At the SevenNet-l3i5 (machine-learned potential) level, tetragonal Sc-Au-In compound Sc3Au2In (P4/mmm) shows a VRH shear modulus G of 21.31 GPa, a Hill Young's modulus E_H of 58.91 GPa, an elastic modulus C11 of 109.1 GPa, an elastic modulus C12 of 71.02 GPa, an elastic modulus C13 of 74.85 GPa and an elastic modulus C33 of 92.81 GPa.
At the EAM (force field) level, tetragonal Al-Pt-Pd compound Al5PtPd2 (I4/mmm) (on the lattice of Al5PtNi2) shows a VRH shear modulus G of 53.99 GPa, a Hill Young's modulus E_H of 146.8 GPa, an elastic modulus C11 of 223.6 GPa, an elastic modulus C12 of 152.0 GPa, an elastic modulus C13 of 150.2 GPa and an elastic modulus C33 of 217.1 GPa.
According to PET-OMat-S (machine-learned potential), orthorhombic Pt-Co compound Pt3Co2 (Cmmm) has a VRH shear modulus G of 77.61 GPa, a Hill Young's modulus E_H of 206.9 GPa, a Poisson's ratio ν_H in the Hill approximation of 0.333, an isotropic aggregate V_P of 4.303 km/s, a transverse elastic wave velocity in the polycrystal of 2.154 km/s and a θ_D^el of 298.7 K.
At the SevenNet-0 (machine-learned potential) level, orthorhombic MgZr3Ir2NiIn2 (Amm2) shows a VRH shear modulus G of 20.98 GPa, a Hill Young's modulus E_H of 59.37 GPa, a Poisson's ratio ν_H in the Hill approximation of 0.415, an isotropic aggregate V_P of 3.906 km/s, a transverse elastic wave velocity in the polycrystal of 1.488 km/s and a θ_D^el of 188.6 K.
According to MACE-MPA-0 (machine-learned potential), cubic rubidium cobalt hydride Rb3CoH6 (Fm-3m) has a VRH shear modulus G of 12.64 GPa, a Hill Young's modulus E_H of 32.51 GPa, an elastic modulus C11 of 43.39 GPa, an elastic modulus C12 of 16.26 GPa, an elastic modulus C44 of 12.06 GPa and a Poisson's ratio ν_H in the Hill approximation of 0.286.
According to Stillinger-Weber (force field), the cadmium telluride CdTe has a VRH shear modulus G of 19.92 GPa, a Hill Young's modulus E_H of 51.72 GPa, an elastic modulus C11 of 63.38 GPa, an elastic modulus C12 of 32.25 GPa, an elastic modulus C44 of 23.50 GPa and a Poisson's ratio ν_H in the Hill approximation of 0.298. Experiment gives it a shear modulus of 14 GPa (polycrystal, 298 K), a Young's modulus of 38.4 GPa, a C11 of 56.2 GPa (zinc blende, 77 K), a C12 of 36.8 GPa (cubic, single crystal), a C44 of 20.4 GPa (cubic) and a Poisson's ratio of 0.41 (zincblende).
According to GFN1-xTB (tight binding), trigonal Ga2Al2NP3 (P3m1) has a VRH shear modulus G of 35.02 GPa, a Hill Young's modulus E_H of 90.60 GPa, an elastic modulus C11 of 126.7 GPa, an elastic modulus C12 of 55.23 GPa, an elastic modulus C13 of 39.04 GPa and an elastic modulus C33 of 138.4 GPa.
At the DFT-PBEsol level, orthorhombic ordered In0.5Al0.5As0.5Sb0.5 (Pmc2_1) shows a VRH shear modulus G of 27.01 GPa, a Hill Young's modulus E_H of 69.54 GPa, a Poisson's ratio ν_H in the Hill approximation of 0.287, a H_V (empirical estimate) of 4.078 GPa and an isotropic aggregate V_P of 4.279 km/s.
According to DFT-PBEsol, trigonal Cd5ZnS5Te (P3m1) has a VRH shear modulus G of 16.22 GPa, a Hill Young's modulus E_H of 44.50 GPa, an elastic modulus C11 of 78.08 GPa, an elastic modulus C12 of 47.87 GPa, an elastic modulus C13 of 42.58 GPa and an elastic modulus C33 of 99.38 GPa.
At the EAM (force field) level, monoclinic Pt-Cu-Au compound Pt2Cu3Au3 (Pm) (Pm order with 43% unlike pairs) shows a VRH shear modulus G of 40.74 GPa, a Hill Young's modulus E_H of 113.0 GPa, a relative energy taking the P2/m atomic ordering with 67% unlike-species pairs as zero of 66.91 meV/atom, a Poisson's ratio ν_H in the Hill approximation of 0.387, an isotropic aggregate V_P of 3.652 km/s and a transverse elastic wave velocity in the polycrystal of 1.567 km/s.
According to DFT-PBEsol, rhombohedral niobium cobalt silicide NbCoSi (R-3m) has a VRH shear modulus G of 76.00 GPa, a Hill Young's modulus E_H of 200.8 GPa, an elastic modulus C11 of 283.7 GPa, an elastic modulus C12 of 135.5 GPa, an elastic modulus C13 of 141.2 GPa and an elastic modulus C33 of 278.4 GPa.
At the DFT-r2SCAN level, rhombohedral ordered Sc0.25Al0.75N (R3m) shows a VRH shear modulus G of 62.03 GPa, a Hill Young's modulus E_H of 167.7 GPa, an elastic modulus C11 of 343.1 GPa, an elastic modulus C12 of 121.1 GPa and an elastic modulus C13 of 87.78 GPa.